Compound & System & Functional & Remark & Result \\
\hline
V_O with added N near the a-Al2O3/a-InGaZn4O7 interface & 2.2 Å into the amorphous InGaZn4O7 from interface 1 & r²SCAN & one site in one model; the glass itself may hold the carrier; includes a wider rearrangement of the stack; the same calculation in HSE06 missed its lab check & ε(+3/+2) − E_VBM, a-InGaZn4O7 0.36 eV; ε(+3/0) − E_VBM, a-InGaZn4O7 0.35 eV; ε(+2/0) − E_VBM, a-InGaZn4O7 0.35 eV \\
O vacancy near the amorphous HfO2/amorphous InGaZn4O7 interface & 6.7 Å into the amorphous InGaZn4O7 from interface 1, at a site bonded to 2 Ga + 1 Zn & HSE06 & one site in one model; one charge is only metastable; not converged with the cell's size; a lower structure may be missing; this method missed its lab check & ε(+2/+1) − E_VBM, a-InGaZn4O7 4.13 eV; E_c − E(+2/+1), amorphous InGaZn4O7 -1.66 eV; ε(+2/+1) − E_VBM, a-HfO2 3.82 eV; E_c − E(+2/+1), amorphous HfO2 1.73 eV \\